Simulation summary

a-InGaZnO₄ obtained at a quenching rate of 270 K ps⁻¹, Zn atom (neighbours O at 1.93, 1.94, 2.03 and 2.19 Å; nearest metal Ga at 2.87 Å; 2.46 Å from the defect) at an O vacancy (charge +1; the missing O was bonded to 1 In and 3 Zn; nearest metals In at 1.8 Å, Zn at 2.2 Å, Zn at 2.4 Å, Zn at 2.5 Å and Ga at 3.5 Å)
functional: r2SCAN
remark: not checked against measurements; a learned potential made the glass; it may ionize in a larger cell; the isotropic part lacks core polarization; this form is never the stable one in HSE06
contact hyperfine coupling to the Zn-67 nucleus: 23.8 MHz
smallest-magnitude principal value of the ⁶⁷Zn hyperfine tensor: 20.3 MHz
intermediate-magnitude principal component of the zinc-67 hyperfine interaction: 22.2 MHz
largest-magnitude principal component of the zinc-67 hyperfine interaction: 29.0 MHz